DFT results

gallium nitride in P6₃mc, N vacancy at the perfect screw dislocation in the basal plane, Burgers vector 1/3⟨11-20⟩, line along ⟨11-20⟩, core structure: shuffle set, in the middle of a six-membered ring, one defect per 12.7 Å of line
functional: r2SCAN
distance from the dislocation core center to the most stable site, q = +1: 1.6 Å
ΔV/V (Voronoi) of its most favorable site in the clean core (q = +1): 2.6 %

tungsten in Im3̄m, S on an interstitial site at the 90° (edge) 1/2⟨111⟩ dislocation, b = 1/2⟨111⟩, ξ ∥ ⟨112⟩, (110) glide plane, defect repeated periodically every 7.7 Å along the line
functional: PBEsol
distance of the lowest-energy site from the dislocation core centre: 1.5 Å